oxygen vacancy (V_O) in amorphous InGaZnO<sub>4</sub> quenched at 270 K/ps, N = 168 atoms, sample 1, E<sub>F</sub> − E<sub>CBM</sub> = 0, with respect to ½O<sub>2</sub> by DFT (r2SCAN) (remark: a learned potential made the glass; not checked against measurements) → formation energy at the most stable site in charge state 0 2.75 eV
3-hexyne adsorbed on amorphous SiO2 with 4.1 Si-CH3 per nm², molecularly adsorbed at 0.69 per nm² by r²SCAN+rVV10 (remark: one small patch, and a learned potential made the glass; at best metastable, as a reacted form is lower in r2SCAN+rVV10) → adsorbate net charge from Bader analysis 0.01 e, VL shift upon adsorption 0.04 eV